Simulation summary

## monoclinic HfO₂, pair made of a silicon atom occupying a hafnium lattice site and a zirconium atom occupying a hafnium lattice site (SiHf–ZrHf), charge -1, spin 1/2, about C1 symmetry, nucleus: O with 3 Hf at 2.07 to 2.13 Å, 2.75 Å from the atom with the most spin
r2SCAN on HSE06 geometries results
quadrupole coupling eQVzz/h of ¹⁷O: 0.88 MHz
net spin on the atom (in its Voronoi cell): 0.051 electrons

## HCHO* → HCO* + H* on Ru(0001) with 1.9 chd per nm², 1.59 nm² cell, chd: 1,3-cyclohexadiene
RPBE//rev-vdW-DF2 results
remark: any barrier to entering the layer is left out
energy of the transition state relative to the gas-phase reactant: -0.46 eV

## hexagonal La₂O₃ (P3̄m1), tantalum interstitial defect (Taᵢ), μ_i = μ_i(pure element) for every species
HSE06 results
remark: a lower state may be missing; a hybrid suits this metal reservoir poorly; not checked against measurements
formation energy with Fermi level at valence band top (charge 0): 6.02 eV
formation energy with Fermi level at valence band top (charge -1): 10.76 eV

## α-Al₂O₃ (surface orientation (0001), no adsorbates), ordered monolayer of the phosphonic acid C6H2F5O3P (R-PO(OH)2 → RPO3H* + H*, R = pentafluorophenyl, H* on a surface anion), areal density 3.41 nm⁻², 2-molecule supercell
rev-vdW-DF2 results
remark: not checked against measurements; protons moved, so the layer isn't quite the equation's product; includes a rearrangement of the surface
reaction energy per molecule (from the uncoated surface and the gas, negative if favourable): -4.04 eV
reaction energy per area (from the uncoated surface and the gas, negative if favourable): -13.8 eV/nm²

## Na₂Si₂O₅ in non-crystalline form, reaction Na-O + H2 → Na-H + H-O of one molecule with one Na-O bond, one representative site: d(Na–O) = 2.24 Å, attacked Na neighbors 5 O, leaving O neighbors 1 Si + 3 Na, ∠Na–O–X = 86°, 116°, 120° from this bond
rev-vdW-DF2 on r2SCAN+rVV10 geometries results
remark: the same calculation in r2SCAN+rVV10 missed its lab check on reaction energies; a learned potential made the glass; other bonds change too; the search is unsure in glasses with a metal; the attacked bond doesn't fully break; includes a lasting rearrangement of the glass
reaction energy (from the free gas and the empty glass, negative if favourable): 1.65 eV

## a bilayer of α-In2Se3-type Al2Se3 (fourfold side down) in AbBcA CaAbC stacking, sites lettered from the bottom, anions in capitals
LDA results
remark: not checked against measurements; rough, as the gap is nearly or fully closed
valence band maximum relative to the vacuum above: -6.629 eV
conduction band minimum relative to the vacuum above: -6.584 eV

## Cp adsorbed on Si-terminated NiSi2(111) precovered with 5.2 CH3 per nm², surface cell area 1.15 nm²
r2SCAN+rVV10//rev-vdW-DF2 results
remark: the same calculation in rev-vdW-DF2 missed its lab check on clean surfaces
formation energy (against CH4(g) and H2(g)): 6.45 eV
change in adsorption energy from the clean surface (positive if weaker): 0.59 eV

## third transition state in the aqueous cleavage of the Hf-O bond of Hf(OH)3-OTi(OH)3 (a cluster model of doped or mixed HfO2) by HF with H3O⁺, 3 further explicit waters, etchant at 1 mol/L, its parts already together, a path on which the metal first binds the new group; at this point: Hf-O breaks
ωB97M-V/SMD//B3LYP-D4 results
Hf-O Wiberg bond order (bond to the leaving group): 0.10
intrinsic atomic orbital charge on the central Hf: 1.82 e
intrinsic atomic orbital charge on the leaving O: -0.79 e

## outward diffusion of F at the Si-terminated hexagonal MoSi2(10-11) surface, the most weakly bound atom of an adsorbed layer of 9.8 F atoms/nm² (7 per cell), with the others left on the surface, from its most stable site 2.15 to 4.3 Å deep to that up to 2.15 Å deep
rev-vdW-DF2 results
remark: not checked against measurements; metastable, as a structure with a displaced host atom lies lower
overall barrier (without zero-point energy): 0.50 eV
zero-point correction to the barrier: -0.01 eV
rate prefactor (300 °C): 4.4e+12 s⁻¹

## Hf₀.₅Zr₀.₅O₂ in the tetragonal P42/nmc structure with Tb replacing 6.25% of the cations, charge-balanced by vacancies on 1.56% of the O sites, fully relaxed Hf₁₅Zr₁₅Tb₂O₆₃ supercell, one special quasi-random structure
HSE06 on r2SCAN+rVV10 geometries results
remark: not checked against measurements; 4f levels left out
theoretical band gap (counting any defect levels): 5.8 eV

## encounter complex of ZrF₄ and CH₃CH(CH₃)OH in the gas-phase protolysis yielding Zr(CH₃CH(CH₃)O)F₃ and HF, calculated as a singlet
ωB97M-V//ωB97X-D3(BJ) results
remark: not checked against measurements
enthalpy at 298 K relative to the separated reactants: -89.8 kJ/mol

## elementary step SiH₂I₂* → SiH₂I* + I* on the F-precovered (5.1 per nm²) Si-terminated IrSi(011) surface, axes b < a < c, surface cell area 1.57 nm²
harmonic transition-state theory on r2SCAN+rVV10//rev-vdW-DF2 results
remark: the same calculation in rev-vdW-DF2 missed its lab check on clean surfaces' barriers; it may split as it lands
log10 of the forward rate constant in s⁻¹ (200 °C): 6.6
log10 of the forward rate constant in s⁻¹ (300 °C): 7.6
log10 of the forward rate constant in s⁻¹ (400 °C): 8.3

## non-crystalline Ga-Zn oxide of metal composition Ga:Zn = 5:1, Zn atom (bonded to 4 O and 1 H; to 4 O without the defect; 1.72 Å from the defect) at an O vacancy with one H 2.4 Å away (charge -1; as H on metal; the missing O was bonded to 3 Ga; the metals nearest to the vacant site are Ga at 1.5 Å, Ga at 1.7 Å, Ga at 2.1 Å, Ga at 3.1 Å and Zn at 3.4 Å)
LAK on r2SCAN geometries results
remark: such values missed their lab check; a learned potential made the glass; metals trap two of the electrons
quadrupole coupling C_Q of ⁶⁷Zn: 17.9 MHz

## polar orthorhombic ZrO₂ (space group Pca2_1) with 6.25% of the cations replaced by Ge and 6.25% by Sn, zero external stress, one Zr₂₈Ge₂Sn₂O₆₄ SQS supercell, one domain, index 1 for the long axis and 3 for the polar axis, pointing along P relative to fluorite
r²SCAN results
remark: not checked against measurements; the polar phase is strongly distorted
elastic constant C11: 220 GPa
elastic constant C22: 361 GPa
elastic constant C33: 362 GPa
elastic constant C23: 127 GPa
elastic constant C13: 56 GPa
elastic constant C12: 93 GPa

## 4H-SiC (P63mc), As on Si's site next to interstitial N, 4H polytype, charge +1, C1 symmetry
r²SCAN results
bond length N-C (at the defect): 1.352 Å
net spin moment: 1 μB

## cubic diamond (C), substitutional zinc dopant (ZnC), charge 0, spin 1, about C2v symmetry, nucleus: Zn with 4 C at 1.78 to 1.84 Å, part of the defect, 1.84 Å from the atom with the most spin
DD-PBE0 on HSE06 geometries results
remark: the isotropic part lacks core polarization
isotropic ⁶⁷Zn hyperfine coupling a: -38.1 MHz
axial ⁶⁷Zn hyperfine coupling b (A∥ = a + 2b): -11.5 MHz

## non-crystalline In-Zn oxide of metal composition In:Zn = 1:1, O atom (bonded to 3 In at 2.08 to 2.13 Å), no defects, quench #6
r²SCAN results
remark: such values missed their lab check; a learned potential made the glass
quadrupole coupling C_Q of ¹⁷O: 5.24 MHz
field-gradient asymmetry η: 0.22

## RhCl(PF₃)(ads) → Rh(PF₃)(ads) + Cl(ads) on the Rh(100) surface
harmonic transition-state theory on optB88-vdW//rev-vdW-DF2 results
remark: the same calculation in rev-vdW-DF2 missed its lab check on barriers; a ligand is bound by another atom than usual
log10 of the backward rate constant in s⁻¹ (300 °C, per site at unit coverages): 10.3

## gas-phase reaction Hf(CH3O)(MeCp)2(CH3) + cyclo[OSiH2OSiH2OSiH2] → Hf(OSiH2OSiH2OSiH2CH3)(CH3O)(MeCp)2, second reactant: a molecular model of a siloxane ring of three Si; surface modeled: silica
transition-state theory with Eckart tunneling on ωB97M-V//ωB97X-D3(BJ) results
remark: not checked against measurements; part of the path wasn't followed, so the barrier may be higher
log10 of the reaction probability per collision (100 °C, high-pressure limit): -19.4
log10 of the reaction probability per collision (200 °C, high-pressure limit): -16.9
log10 of the reaction probability per collision (300 °C, high-pressure limit): -15.2
log10 of the reaction probability per collision (400 °C, high-pressure limit): -14.0

## Ca₂Pt₂Cd (Immm), no grain boundaries, completely diffuse surface scattering, orientation average
r2SCAN + a Boltzmann size-effect model results
remark: not checked against measurements; its bulk resistivity comes from a calculation that missed its lab check
square-wire resistivity at 295 K (5 nm wide): 43.1 μΩ cm
square-wire resistivity at 295 K (10 nm wide): 26.9 μΩ cm
square-wire resistivity at 295 K (20 nm wide): 18.7 μΩ cm
square-wire resistivity at 295 K (50 nm wide): 13.9 μΩ cm

## single iron adatom at an A-type step, with its square microfacet, on Ag(111)
PBEsol results
energy at the step's foot relative to the terrace: -0.721 eV

## Sn on Hf's site in amorphous Hf41Si11N48, mean over sites
PBEsol on r2SCAN geometries results
remark: not checked against measurements; a learned potential made the glass; some hops differ from the host atom's; sites were chosen for an easy hop of the host's atom
binding energy to a neighbouring Hf vacancy (positive if they attract): 0.26 eV

## ordered Hf₀.₅Zr₀.₅O₂ (Cmmm), manganese interstitial defect (Mnᵢ), μ_i = μ_i(pure element) for every species
HSE06 results
remark: a lower state may be missing; a hybrid suits this metal reservoir poorly; not checked against measurements
formation energy with Fermi level at valence band top (charge 0): 3.53 eV
formation energy with Fermi level at valence band top (charge -3): 18.73 eV

## non-crystalline In-Zn oxide of metal composition In:Zn = 1:3, O atom (bonded to 2 In and 2 Zn; 2.80 Å from the defect) at an O vacancy with one H 3.5 Å away (charge -1; as H on metal; the missing O was bonded to 1 In and 3 Zn; the metals nearest to the vacant site are Zn at 1.5 Å, Zn at 2.0 Å, Zn at 2.1 Å, In at 2.1 Å and In at 3.5 Å)
LAK on r2SCAN geometries results
remark: such values missed their lab check; a learned potential made the glass; it may ionize in a larger cell; metals trap two of the electrons, and in HSE06 such forms are almost never as stable as charge +1
quadrupole coupling C_Q of ¹⁷O: 3.79 MHz

## the reaction SiH2Cl2* → SiHCl2* + H* on Si-terminated NbSi2(10-12) precovered with 16.3 F per nm², 1.53 nm² cell
harmonic transition-state theory on RPBE//rev-vdW-DF2 results
remark: the layer has a lower arrangement that the search missed; the surface itself rearranges; counts from the reactant's rearranged layer; may include a further rebuilding of the surface; no saddle, and the path may rise further
log10 of the reaction probability per collision from the gas (300 °C, if the layer doesn't block it): -20.3

## gaseous ZrCpF, name: (cyclopentadienyl)fluorozirconium
G0W0@ωB97X-D3(BJ)//ωB97X-D3(BJ) results
remark: not checked against measurements
binding energy of occupied level 13 (counted from the highest, with levels of like energy grouped): 33.2 eV
binding energy of occupied level 14 (counted from the highest, with levels of like energy grouped): 35.6 eV
binding energy of occupied level 15 (counted from the highest, with levels of like energy grouped): 36.8 eV
binding energy of occupied level 16 (counted from the highest, with levels of like energy grouped): 37.1 eV

## wurtzite AlN, pair made of an oxygen atom occupying a nitrogen lattice site and a zirconium atom occupying an aluminum lattice site (ON–ZrAl), charge +1, spin 1/2, about Cs symmetry, nucleus: N with 3 Al at 1.87 to 1.88 Å and 1 Zr at 2.21 Å, 2.21 Å from the atom with the most spin
PBEsol on HSE06 geometries results
isotropic ¹⁴N hyperfine coupling a: -2.62 MHz
axial ¹⁴N hyperfine coupling b (A∥ = a + 2b): 1.78 MHz
quadrupole coupling eQVzz/h of ¹⁴N: 0.32 MHz
net spin on the atom (in its Voronoi cell): 0.057 electrons

## α-cristobalite SiO₂ (101) with silanol number α_OH = 4.9 nm⁻² (single silanols), C atom (in CHCuO2; bonded to H, 2 O and Cu) of the adsorbed product of the step O-Cu(hfac)* + HCOOH → O-Cu(O2CH)* + Hhfac (earlier: Cu(hfac)2 binds at O-H and loses hfac as Hhfac), coverage = 0.61/nm2
r2SCAN+rVV10 results
remark: the product may have lower forms
bond length C-H: 1.09 Å
shortest bond length C-O: 1.26 Å
longest bond length C-O: 1.27 Å
bond length C-Cu: 2.30 Å
height above the adsorbate-free surface's top heavy atom: 2.1 Å

## the reaction Si3H8* → SiH3SiHSiH3* + H* on Si-terminated PtSi(011) (axes b < a < c) precovered with 3.8 CH2CHCH2 per nm², 1.58 nm² cell
harmonic transition-state theory on optB88-vdW//rev-vdW-DF2 results
remark: the same calculation in rev-vdW-DF2 missed its lab check on clean surfaces' barriers
log10 of the forward rate constant in s⁻¹ (200 °C): -2.4
log10 of the forward rate constant in s⁻¹ (300 °C): -0.1
log10 of the forward rate constant in s⁻¹ (400 °C): 1.6
log10 of the backward rate constant in s⁻¹ (300 °C, per site at unit coverages): -4.8
log10 of the reaction probability per collision from the gas (300 °C, if the layer doesn't block it): -11.3

## rhombohedral MoS₂, carbon interstitial defect (Cᵢ)
HSE06 results
remark: a lower state may be missing; a charge may not be stable; this method missed its lab check
lowest stable charge: -2 e

## V_O near an interface of Al₂O₃/SiO₂/Si(001), interface 3, second contact of SiO₂ with Al₂O₃, 2.2 Å into a-SiO₂, Al/Si coordination 1/1
HISS results
remark: one site in one model; a metastable level in HSE06; the same calculation in HSE06 missed its lab check
transition level above valence band of Si (+2/+1): 0.14 eV

## (Ca, Ti) co-doped layered hexagonal AlN with 16.7% Ca and 16.7% Ti on the cation sites, layers held flat, +3% biaxial strain relative to the wurtzite phase's (0001) plane, one Al₃₂Ca₈Ti₈N₄₈ SQS cell
r²SCAN results
remark: not checked against measurements
energy relative to the wurtzite film: 171.1 meV per formula unit